compound; space group; case; method; remark; result
hydroxylated anatase TiO2(001), with 4.7 terminal OH per nm²; -; "surface Ti atom (bonded to 4 O, and to N of the adsorbate; 1.5 Å below the adsorbate-free surface's top heavy atom) beside the adsorbed product of the step OH* + aniline → NHPh* + H2O, coverage 0.78 per nm²"; PBEsol ΔSCF on r2SCAN+rVV10 geometries; "the real surface's full reconstruction is left out; the product may have lower forms; less sure for a transition metal in a compound"; E_B(Ti 2p3/2) − E_B(substrate Ti 2p3/2) -0.97 eV
amorphous InGaZnO_x (In/Ga/Zn molar ratio 1/1/4); -; "Zn atom (neighbours O at 1.89, 2.01 and 2.46 Å; nearest metal Zn at 2.87 Å; 1.51 Å from the defect) with the most spin in its sphere at an O vacancy holding one H (charge 0; as H on metal; the missing O was bonded to 4 Zn; nearest metals Zn at 1.5 Å, Zn at 2.3 Å, Zn at 2.9 Å, Zn at 3.1 Å and Zn at 3.2 Å)"; HSE06 on r2SCAN geometries; "a learned potential made the glass; it may ionize in a larger cell; this form is never the stable one in HSE06"; "l = 0 component of the spin population in the atom's PAW augmentation sphere 0.129 electrons; p-projected spin density integrated over the atomic PAW sphere 0.061 electrons; d-projected spin population within the atomic PAW sphere -0.001 electrons"
one N atom replacing one O atom in a-InGaZnO4 at a reduced density of 4.75 g/cm³; -; at an O site originally bonded to Ga at 1.83 Å, Ga at 1.85 Å, Zn at 1.90 Å, Fermi level at the conduction band minimum, against ½N2 and ½O2; HISS; "a learned potential made the glass; not checked against measurements, and a related check on crystals missed; one site in one model; includes a lasting rearrangement of the glass"; defect formation energy, q = +1 6.82 eV
gas-phase reaction Ru(chd)(CO)3 → Ru(chd)(CO)2 + CO; -; chd: 1,3-cyclohexadiene; ωB97M(2)//PBE0-D3(BJ); the same calculation in ωB97M-V missed its lab check; ΔH_r(T = 298 K) 173.0 kJ mol⁻¹
diamond cubic silicon; Fd-3m; single vacancy paired with a selenium substitutional, net spin 1 μB at charge +1 and 2 μB at charge 0; DD-r2SCAN + one-dimensional multiphonon theory with HSE06 coupling; "the spin is unsure; the carrier changes its orbital on the way; from an extrapolated curve; such values missed their lab check badly, and real capture can be far faster"; hole trapping cross-section at 300 K, direct multiphonon mechanism, trap charge 0 before capture 2.9e-16 cm²
gaseous GaF3(OMe2); -; -; PBE0-D3(BJ); -; "dipole moment 5.91 D; E_HOMO -9.82 eV; calculated E_gap (HOMO-LUMO) 9.02 eV; zero-point correction 233.2 kJ mol⁻¹; entropy at 298 K and standard pressure 413 J/(mol K); strongest infrared absorption peak, harmonic wavenumber 698 cm⁻¹"
single Cl atom adsorbed on suspended single-layer black phosphorus; -; -; rev-vdW-DF2; not checked against measurements; E_f(q = 0), Cl2 gas reference -0.39 eV
absorbed moisture (a single H2O, molecular or as two -OH groups) in amorphous indium-gallium-zinc oxide with a metal atom ratio of 10:1:1; -; at a site beside a void where it rests at charge 0 as two hydroxyls, with O bonded to In at 2.26 Å, In at 2.32 Å, In at 2.33 Å, and O bonded to In at 2.15 Å, In at 2.18 Å; HISS; "a learned potential made the glass; not checked against measurements, and a related check on crystals missed; one site in one model"; energy change on splitting the molecule into two hydroxyl groups -0.61 eV